{"formula": "amorphous Ga-Zn oxide (Ga:Zn = 1:5)", "case": "Zn atom (bonded to 5 O; to 4 O without the defect; 3.96 Å from the defect) at an O vacancy holding two H (charge 0; as two H on metals; the missing O was bonded to 2 Ga and 1 Zn; nearest metals Ga at 1.7 Å, Zn at 1.9 Å, Ga at 2.9 Å, Zn at 3.4 Å and Zn at 3.6 Å)", "xc": "r2SCAN", "remark": "not checked against measurements; a learned potential made the glass; includes a lasting rearrangement of the glass; with the core hole its sign may differ", "Zn 1s XPS binding energy shift (initial-state approximation) referenced to the mean of all Zn sites in the defect-free film [eV]": -0.50, "initial-state Zn 1s core-level binding energy shift relative to the same atom in the defect-free structure [eV]": -0.31}
{"formula": "Al-terminated γ-TiAl(110) bearing an AlF adlayer", "case": "1.37 nm² of surface per periodic cell", "xc": "rev-vdW-DF2", "φ (coverage 0.7 nm⁻²) [eV]": 4.63, "mean net charge per adsorbate from Bader analysis, coverage 0.7 per nm² [e]": -0.29, "φ (coverage 2.2 nm⁻²) [eV]": 5.25, "mean net charge per adsorbate from Bader analysis, coverage 2.2 per nm² [e]": -0.27, "φ (coverage 4.4 nm⁻²) [eV]": 4.83, "φ (coverage 8.8 nm⁻²) [eV]": 4.36}
{"formula": "amorphous Al2O3 with 7.2×10¹⁴ OH/cm²", "case": "reaction Mo(CO)6 → Mo(CO)5* + CO at a full inhibitor layer of (dimethylamino)dimethyl(octyl)silane (bound by SiMe2(nOct)(NMe2) + H* → SiC10H23* + C2H7N; 2.7 per nm²), less one molecule per cell,, at a gas pressure of 10 Pa, in a 1.11 nm² simulation cell", "xc": "transition-state theory on optB88-vdW//r2SCAN+rVV10", "remark": "not checked against measurements; an unconfirmed saddle; one patch of a glass that a learned potential made; the slab has a lower form; with estimated vibrations", "Arrhenius activation energy of the reaction from the adsorbed state at 250 °C [eV]": 1.81, "log k (base 10, k in s⁻¹) for the surface reaction from the adsorbed state at 250 °C": -5.2, "base-10 logarithm of the reverse rate coefficient in s⁻¹ at 250 °C": 6.8, "log10 of the reactive uptake coefficient at 250 °C": -15.4}
{"formula": "amorphous HfO2 with 6.7×10¹⁴ OH/cm²", "case": "reaction [C4H9O3P]H* + Hf(NEtMe)4 → [C4H9O3P]Hf(NEtMe)3* + HNEtMe (Hf(NEtMe)4 = tetrakis(ethylmethylamido)hafnium) at a full inhibitor layer of butylphosphonic acid (bound by BuPO3H2 + OH* → PC4H10O3* + H2O; 3.3 per nm²), less one molecule per cell,, at a gas pressure of 10 Pa, in a 1.19 nm² simulation cell", "xc": "transition-state theory on optB88-vdW//r2SCAN+rVV10", "remark": "not checked against measurements; an unconfirmed saddle; one patch of a glass that a learned potential made; other bonds change too; with estimated vibrations", "base-10 logarithm of the reverse rate coefficient in s⁻¹ at 250 °C": 9.9}